Calculated properties

Mo₂Ho₂C₃ (C2/m, monoclinic); DFT (r2SCAN); G 110 GPa; Young's modulus 271 GPa
Ga₄Se₃S₂ (C2/m, monoclinic); PBEsol with the coupling to phonons; linear specific heat coefficient 6.21 mJ/(mol K²)
AsTeSe₄ (C2/m, monoclinic); r²SCAN+D4; G 14 GPa; Young's modulus 37 GPa
Sr2Ag2ZrS5 (C2/m); DFT (r2SCAN); hole effective mass in the heaviest direction 2.33 mₑ; VB1–VB2 splitting at the VBM 0.40 eV; smallest separation ΔE_min to the next band for near-edge hole states 0.31 eV; energy separation between the VBM and the opposite-spin valence band edge 0.00 eV
wurtzite CdS (P63mc); DFT (r2SCAN); G 17 GPa; Young's modulus 47 GPa [experiment: shear modulus 15 GPa, Young's modulus 45 GPa]
BeHgSe₂ (I4̄2d, tetragonal); r²SCAN+rVV10; D_calc 6.92 g/cm3; energy relative to the most stable decomposition products 31 meV/atom; cohesive energy E_c 3.08 eV per atom
MgSrBaP₂ (Cmc2₁, orthorhombic); derived from AMSET without the carriers' screening of phonons (r²SCAN's bands fitted to HSE06's, with spin-orbit coupling), and from the phonons' Boltzmann equation (r²SCAN+rVV10); dimensionless figure of merit at 900 K, optimised over electron concentration, with the phonon thermal conductivity scaled from 300 K 0.54
CdCu₂SiS₄ (Pmn2₁, orthorhombic); Boltzmann equation in r²SCAN; proportion of κ_L due to wave-like phonon tunnelling at 300 K (Boltzmann equation, r2SCAN) 3.47 %; ratio of maximum to minimum directional lattice thermal conductivity at 300 K from the Boltzmann transport equation with the r2SCAN functional 1.32; smallest principal value of the lattice thermal conductivity tensor at 300 K from the Boltzmann transport equation with r²SCAN 3.22 W/(m·K); average relative linewidth ⟨Γ/ω⟩ at 300 K from the r2SCAN phonon Boltzmann equation 2.98 %; orientationally averaged κ_lat at 300 K from r2SCAN 3.91 W/(m·K)
BeMgGe₂As₄ (I4̄, tetragonal); B3LYP; calculated smallest direct gap 1.60 eV; calculated electronic band gap E_g with SOC included 1.39 eV; D_calc 4.31 g/cm3; energy relative to the most stable decomposition products 38 meV/atom
Ga₂MgTe₂S₂ (P3̄m1, trigonal); r²SCAN+rVV10; D_calc 4.42 g/cm3; energy relative to the most stable decomposition products -7 meV/atom; cohesive energy E_c 3.60 eV per atom
gamma-LiBO₂; the Bethe-Salpeter equation for an X-ray absorption spectrum (on r²SCAN's bands); BSE absorption cross-section at the first B K-edge peak 17.8 Mb
chalcopyrite GaLiTe₂ (I4̄2d, tetragonal); r²SCAN with the gap of HSE06, with independent particles; imaginary refractive index k of the film at 365 nm 1.00; n (film, λ = 365 nm) 3.41